AuSnS2 (R-3m, No. 166) | r2SCAN+rVV10 | Drude plasma energy ħΩ_p: 3.39 eV | root-mean-square Fermi velocity: 5.13 ×10⁵ m/s | ρλ: 22.5 ×10⁻¹⁶ Ω m² | ωp,min: 2.81 eV | ωp,max: 4.33 eV | electrical resistivity times electron mean free path (ρ·λ) for transport along the best axis: 13.9 ×10⁻¹⁶ Ω m²
Nb2V4Si3C3 (C2/c, No. 15) | r²SCAN | Drude plasma energy ħΩ_p: 3.10 eV | root-mean-square Fermi velocity: 2.79 ×10⁵ m/s | ρλ: 15.6 ×10⁻¹⁶ Ω m² | ωp,min: 2.21 eV | ωp,max: 3.46 eV | electrical resistivity times electron mean free path (ρ·λ) for transport along the best axis: 12.6 ×10⁻¹⁶ Ω m²
TiTaCAs (P-3m1, No. 164) | r²SCAN | Drude plasma energy ħΩ_p: 2.74 eV | root-mean-square Fermi velocity: 4.70 ×10⁵ m/s | ρλ: 32.7 ×10⁻¹⁶ Ω m² | ωp,min: 2.71 eV | ωp,max: 2.78 eV | electrical resistivity times electron mean free path (ρ·λ) for transport along the best axis: 32.3 ×10⁻¹⁶ Ω m²
Sr3Zn2Ge3 (Cmcm, No. 63) | r²SCAN | Drude plasma energy ħΩ_p: 0.96 eV | root-mean-square Fermi velocity: 4.49 ×10⁵ m/s | ρλ: 276 ×10⁻¹⁶ Ω m² | ωp,min: 0.60 eV | ωp,max: 1.35 eV | electrical resistivity times electron mean free path (ρ·λ) for transport along the best axis: 155 ×10⁻¹⁶ Ω m²
SrNi5Ge3 (Cmcm, No. 63) | r²SCAN | Drude plasma energy ħΩ_p: 2.88 eV | root-mean-square Fermi velocity: 3.11 ×10⁵ m/s | ρλ: 19.8 ×10⁻¹⁶ Ω m² | ωp,min: 2.51 eV | ωp,max: 3.33 eV | electrical resistivity times electron mean free path (ρ·λ) for transport along the best axis: 15.6 ×10⁻¹⁶ Ω m²
Sc6Pd5Sn (Cmmm, No. 65) | r²SCAN | Drude plasma energy ħΩ_p: 4.15 eV | root-mean-square Fermi velocity: 4.42 ×10⁵ m/s | ρλ: 13.6 ×10⁻¹⁶ Ω m² | ωp,min: 3.90 eV | ωp,max: 4.52 eV | electrical resistivity times electron mean free path (ρ·λ) for transport along the best axis: 12.2 ×10⁻¹⁶ Ω m²
Zr4CoAu (P4/mmm, No. 123) | r²SCAN | Drude plasma energy ħΩ_p: 3.27 eV | root-mean-square Fermi velocity: 4.12 ×10⁵ m/s | ρλ: 20.9 ×10⁻¹⁶ Ω m² | ωp,min: 1.85 eV | ωp,max: 3.79 eV | electrical resistivity times electron mean free path (ρ·λ) for transport along the best axis: 15.3 ×10⁻¹⁶ Ω m²
RhPt2Bi4 (C2/m) | r²SCAN | Drude plasma energy ħΩ_p: 4.73 eV | root-mean-square Fermi velocity: 6.90 ×10⁵ m/s | ρλ: 16.0 ×10⁻¹⁶ Ω m² | ωp,min: 3.75 eV | ωp,max: 5.55 eV | electrical resistivity times electron mean free path (ρ·λ) for transport along the best axis: 11.7 ×10⁻¹⁶ Ω m²